| formula | symmetry | system | theory | result |
|---|---|---|---|---|
| Hf2ZrTa2Fe2Os5Ir3Al5 | C2 | - | DFT-r2SCAN | total magnetic moment per atom 0.00 μB/atom |
| SrPdSe | Cmcm, no. 63 | neutral Se vacancy defect | DFT-r2SCAN | total magnetic moment difference (cell with one vacancy minus perfect cell) 0.00 μB |
| Li2Pd2Be | Immm | - | DFT-r2SCAN | shear modulus 23 GPa; Young modulus 62 GPa |
| NiHf₆Te₈ | R3̄, no. 148 | - | DFT-r2SCAN | shear modulus 11 GPa; Young modulus 29 GPa |
| ScNbFeAl₃ | P3̄m1, no. 164 | - | DFT-r2SCAN | formation energy -0.41 eV atom⁻¹ |
| inverse perovskite La₃SnN(2 1 0) surface | - | - | DFT-r2SCAN | WF 2.62 eV |
| SiI₂(1 0 2) surface | Pnma, no. 62 | - | r2SCAN+rVV10 | surface energy per unit area 0.14 J/m² |
| Cu2In2SiS6 | Cc | - | DFT-HSE06 | atomic volume 21.2 Å3/atom |